First-principles data

We ran HSE06 hybrid DFT on missing N atom near the interface of a SiO2 film on GaN(1-100) (distance from interface 1 into GaN = 3.3 Å, 4 bonds to Ga) (remark: one site in one model; a metastable level; this method missed its lab check) and found that its vertical level above valence band of GaN (charge +3 to +2) is 1.65 eV, its relaxation energy after the vertical transition (charge +3 to +2) is 1.04 eV, its vertical level above valence band of GaN (charge +2 to +3) is -0.27 eV, its relaxation energy after the vertical transition (charge +2 to +3) is 0.89 eV and its mass-weighted displacement ΔQ between the charge states (+3/+2) is 4.1 amu^½ Å.